Calculated properties

AMSET without the carriers' screening of phonons (r2SCAN's bands fitted to HSE06's, with spin-orbit coupling) gives LiTlPbO4 (#74) an AMSET-calculated electron mobility μe at 600 K of 25 cm² V⁻¹ s⁻¹, an AMSET-calculated power factor (PF) at 600 K, maximised over electron concentration of 2.2 μW/(cm K²), a Seebeck coefficient calculated with AMSET at 600 K and an electron concentration of 10¹⁹ cm⁻³ of -226 μV K⁻¹, a maximum figure of merit zT under electron doping at 600 K using an assumed lattice thermal conductivity of 0.12, an AMSET electron mobility along the second-best axis at 600 K of 26 cm² V⁻¹ s⁻¹ and a Fröhlich scattering rate for electrons in the pristine material at 600 K of 196.0 per ps.
AMSET without the carriers' screening of phonons (r2SCAN's bands fitted to HSE06's, with spin-orbit coupling) gives CuAu2TaSe4 (#111) (temperature: 600, bands: hse06, carriers: electrons, doping: 19) an AMSET-calculated electron mobility μe at 600 K of 123 cm² V⁻¹ s⁻¹, an AMSET electron mobility along the second-best axis at 600 K of 113 cm² V⁻¹ s⁻¹, a relative contribution of polar optical phonons to electron scattering in the pure crystal at 600 K of 88 %, a Fröhlich scattering rate for electrons in the pristine material at 600 K of 31.2 per ps, an electron drift mobility μ computed using AMSET at a carrier density of 10¹⁹ cm⁻³ and 600 K of 73 cm² V⁻¹ s⁻¹ and an AMSET n-type conductivity at 600 K for n = 10¹⁹ cm⁻³ of 116 S/cm.
AMSET without the carriers' screening of phonons (r2SCAN's bands fitted to HSE06's, with spin-orbit coupling) gives chalcopyrite BeSnAs2 (temperature: 600, bands: hse06, carriers: electrons, doping: 19) an AMSET-calculated electron mobility μe at 600 K of 149 cm² V⁻¹ s⁻¹, a relative contribution of polar optical phonons to electron scattering in the pure crystal at 600 K of 91 %, a Fröhlich scattering rate for electrons in the pristine material at 600 K of 30.6 per ps, an electron drift mobility μ computed using AMSET at a carrier density of 10¹⁹ cm⁻³ and 600 K of 96 cm² V⁻¹ s⁻¹, an AMSET n-type conductivity at 600 K for n = 10¹⁹ cm⁻³ of 154 S/cm and a Seebeck coefficient calculated with AMSET at 600 K and an electron concentration of 10¹⁹ cm⁻³ of -343 μV K⁻¹.
AMSET without the carriers' screening of phonons (r2SCAN's bands fitted to HSE06's, with spin-orbit coupling) predicts that Zn2Sn3Te5 (#160) (temperature: 600, bands: hse06, carriers: electrons, doping: 19) has an AMSET-calculated electron mobility μe at 600 K of 69 cm² V⁻¹ s⁻¹, an AMSET electron mobility along the second-best axis at 600 K of 76 cm² V⁻¹ s⁻¹, a relative contribution of polar optical phonons to electron scattering in the pure crystal at 600 K of 87 %, a Fröhlich scattering rate for electrons in the pristine material at 600 K of 80.6 per ps, an electron drift mobility μ computed using AMSET at a carrier density of 10¹⁹ cm⁻³ and 600 K of 64 cm² V⁻¹ s⁻¹ and an AMSET n-type conductivity at 600 K for n = 10¹⁹ cm⁻³ of 103 S/cm.
AMSET without the carriers' screening of phonons (r2SCAN's bands fitted to HSE06's, with spin-orbit coupling) predicts that CuGaGeTe4 (#82) (temperature: 600, bands: hse06, carriers: electrons, doping: 19) has an AMSET-calculated electron mobility μe at 600 K of 78 cm² V⁻¹ s⁻¹, an AMSET electron mobility along the second-best axis at 600 K of 85 cm² V⁻¹ s⁻¹, a relative contribution of polar optical phonons to electron scattering in the pure crystal at 600 K of 97 %, a Fröhlich scattering rate for electrons in the pristine material at 600 K of 37.9 per ps, an electron drift mobility μ computed using AMSET at a carrier density of 10¹⁹ cm⁻³ and 600 K of 59 cm² V⁻¹ s⁻¹ and an AMSET n-type conductivity at 600 K for n = 10¹⁹ cm⁻³ of 95 S/cm.
AMSET without the carriers' screening of phonons (r2SCAN's bands fitted to HSE06's, with spin-orbit coupling) predicts that anduoite (RuAs2) has an AMSET-calculated electron mobility μe at 600 K of 47 cm² V⁻¹ s⁻¹, an AMSET-calculated power factor (PF) at 600 K, maximised over electron concentration of 27.7 μW/(cm K²), a Seebeck coefficient calculated with AMSET at 600 K and an electron concentration of 10¹⁹ cm⁻³ of -387 μV K⁻¹, a maximum figure of merit zT under electron doping at 600 K using an assumed lattice thermal conductivity of 0.93, an AMSET electron mobility along the second-best axis at 600 K of 58 cm² V⁻¹ s⁻¹ and a Fröhlich scattering rate for electrons in the pristine material at 600 K of 55.8 per ps.
AMSET without the carriers' screening of phonons (r2SCAN's bands fitted to HSE06's, with spin-orbit coupling) predicts that gamma-In2Se3 (P61) has an AMSET-calculated electron mobility μe at 600 K of 88 cm² V⁻¹ s⁻¹, an AMSET-calculated power factor (PF) at 600 K, maximised over electron concentration of 4.1 μW/(cm K²), a Seebeck coefficient calculated with AMSET at 600 K and an electron concentration of 10¹⁹ cm⁻³ of -175 μV K⁻¹, a maximum figure of merit zT under electron doping at 600 K using an assumed lattice thermal conductivity of 0.19, an AMSET electron mobility along the second-best axis at 600 K of 93 cm² V⁻¹ s⁻¹ and a Fröhlich scattering rate for electrons in the pristine material at 600 K of 113.0 per ps.
AMSET without the carriers' screening of phonons (r2SCAN's bands fitted to HSE06's, with spin-orbit coupling) predicts that Ba4PdAs2 (Cc) has an AMSET-calculated electron mobility μe at 600 K of 4 cm² V⁻¹ s⁻¹, an AMSET-calculated power factor (PF) at 600 K, maximised over electron concentration of 5.1 μW/(cm K²), a Seebeck coefficient calculated with AMSET at 600 K and an electron concentration of 10¹⁹ cm⁻³ of -462 μV K⁻¹, a maximum figure of merit zT under electron doping at 600 K using an assumed lattice thermal conductivity of 0.28, an AMSET electron mobility along the second-best axis at 600 K of 3 cm² V⁻¹ s⁻¹ and a Fröhlich scattering rate for electrons in the pristine material at 600 K of 313.9 per ps.
AMSET without the carriers' screening of phonons (r2SCAN's bands fitted to HSE06's, with spin-orbit coupling) predicts that Tl2ZnSiTe4 (#121) (temperature: 600, bands: hse06, carriers: electrons, doping: 19) has an AMSET-calculated electron mobility μe at 600 K of 14 cm² V⁻¹ s⁻¹, an AMSET electron mobility along the second-best axis at 600 K of 14 cm² V⁻¹ s⁻¹, a relative contribution of polar optical phonons to electron scattering in the pure crystal at 600 K of 97 %, a Fröhlich scattering rate for electrons in the pristine material at 600 K of 228.8 per ps, an electron drift mobility μ computed using AMSET at a carrier density of 10¹⁹ cm⁻³ and 600 K of 14 cm² V⁻¹ s⁻¹ and an AMSET n-type conductivity at 600 K for n = 10¹⁹ cm⁻³ of 23 S/cm.
AMSET without the carriers' screening of phonons (r2SCAN's bands fitted to HSE06's, with spin-orbit coupling) gives Ra2AuP (#225) (temperature: 600, bands: hse06, carriers: electrons, doping: 19) an AMSET-calculated electron mobility μe at 600 K of 144 cm² V⁻¹ s⁻¹, an AMSET electron mobility along the second-best axis at 600 K of 144 cm² V⁻¹ s⁻¹, a relative contribution of polar optical phonons to electron scattering in the pure crystal at 600 K of 95 %, a Fröhlich scattering rate for electrons in the pristine material at 600 K of 69.2 per ps, an electron drift mobility μ computed using AMSET at a carrier density of 10¹⁹ cm⁻³ and 600 K of 131 cm² V⁻¹ s⁻¹ and an AMSET n-type conductivity at 600 K for n = 10¹⁹ cm⁻³ of 210 S/cm.
AMSET without the carriers' screening of phonons (r2SCAN's bands fitted to HSE06's, with spin-orbit coupling) gives BiSbSe4 (#8) (temperature: 600, bands: hse06, carriers: electrons, doping: 19) an AMSET-calculated electron mobility μe at 600 K of 19 cm² V⁻¹ s⁻¹, an AMSET electron mobility along the second-best axis at 600 K of 13 cm² V⁻¹ s⁻¹, a relative contribution of polar optical phonons to electron scattering in the pure crystal at 600 K of 93 %, a Fröhlich scattering rate for electrons in the pristine material at 600 K of 168.0 per ps, an electron drift mobility μ computed using AMSET at a carrier density of 10¹⁹ cm⁻³ and 600 K of 19 cm² V⁻¹ s⁻¹ and an AMSET n-type conductivity at 600 K for n = 10¹⁹ cm⁻³ of 30 S/cm.
AMSET without the carriers' screening of phonons (r2SCAN's bands fitted to HSE06's, with spin-orbit coupling) predicts that Si2Te3 (#5) (temperature: 600, bands: hse06, carriers: electrons, doping: 19) has an AMSET-calculated electron mobility μe at 600 K of 49 cm² V⁻¹ s⁻¹, an AMSET electron mobility along the second-best axis at 600 K of 43 cm² V⁻¹ s⁻¹, a relative contribution of polar optical phonons to electron scattering in the pure crystal at 600 K of 91 %, a Fröhlich scattering rate for electrons in the pristine material at 600 K of 53.1 per ps, an electron drift mobility μ computed using AMSET at a carrier density of 10¹⁹ cm⁻³ and 600 K of 33 cm² V⁻¹ s⁻¹ and an AMSET n-type conductivity at 600 K for n = 10¹⁹ cm⁻³ of 53 S/cm.
AMSET without the carriers' screening of phonons (r2SCAN's bands fitted to HSE06's, with spin-orbit coupling) predicts that ScTeSe (P-1) (temperature: 600, bands: hse06, carriers: electrons, doping: 19) has an AMSET-calculated electron mobility μe at 600 K of 71 cm² V⁻¹ s⁻¹, an AMSET electron mobility along the second-best axis at 600 K of 3 cm² V⁻¹ s⁻¹, a relative contribution of polar optical phonons to electron scattering in the pure crystal at 600 K of 56 %, a Fröhlich scattering rate for electrons in the pristine material at 600 K of 68.7 per ps, an electron drift mobility μ computed using AMSET at a carrier density of 10¹⁹ cm⁻³ and 600 K of 63 cm² V⁻¹ s⁻¹ and an AMSET n-type conductivity at 600 K for n = 10¹⁹ cm⁻³ of 101 S/cm.
AMSET without the carriers' screening of phonons (r2SCAN's bands fitted to HSE06's, with spin-orbit coupling) predicts that Ag2MgGeTe4 (#121) (temperature: 600, bands: hse06, carriers: electrons, doping: 19) has an AMSET-calculated electron mobility μe at 600 K of 220 cm² V⁻¹ s⁻¹, an AMSET electron mobility along the second-best axis at 600 K of 220 cm² V⁻¹ s⁻¹, a relative contribution of polar optical phonons to electron scattering in the pure crystal at 600 K of 91 %, a Fröhlich scattering rate for electrons in the pristine material at 600 K of 32.7 per ps, an electron drift mobility μ computed using AMSET at a carrier density of 10¹⁹ cm⁻³ and 600 K of 120 cm² V⁻¹ s⁻¹ and an AMSET n-type conductivity at 600 K for n = 10¹⁹ cm⁻³ of 193 S/cm.
AMSET without the carriers' screening of phonons (r2SCAN's bands fitted to HSE06's, with spin-orbit coupling) predicts that HgAsP (#92) (temperature: 600, bands: hse06, carriers: electrons, doping: 19) has an AMSET-calculated electron mobility μe at 600 K of 204 cm² V⁻¹ s⁻¹, an AMSET electron mobility along the second-best axis at 600 K of 213 cm² V⁻¹ s⁻¹, a relative contribution of polar optical phonons to electron scattering in the pure crystal at 600 K of 92 %, a Fröhlich scattering rate for electrons in the pristine material at 600 K of 41.7 per ps, an electron drift mobility μ computed using AMSET at a carrier density of 10¹⁹ cm⁻³ and 600 K of 164 cm² V⁻¹ s⁻¹ and an AMSET n-type conductivity at 600 K for n = 10¹⁹ cm⁻³ of 263 S/cm.
AMSET without the carriers' screening of phonons (r2SCAN's bands fitted to HSE06's, with spin-orbit coupling) predicts that Bi2OSe2 (#129) (temperature: 600, bands: hse06, carriers: electrons, doping: 19) has an AMSET-calculated electron mobility μe at 600 K of 86 cm² V⁻¹ s⁻¹, an AMSET electron mobility along the second-best axis at 600 K of 129 cm² V⁻¹ s⁻¹, a relative contribution of polar optical phonons to electron scattering in the pure crystal at 600 K of 92 %, a Fröhlich scattering rate for electrons in the pristine material at 600 K of 126.5 per ps, an electron drift mobility μ computed using AMSET at a carrier density of 10¹⁹ cm⁻³ and 600 K of 83 cm² V⁻¹ s⁻¹ and an AMSET n-type conductivity at 600 K for n = 10¹⁹ cm⁻³ of 134 S/cm.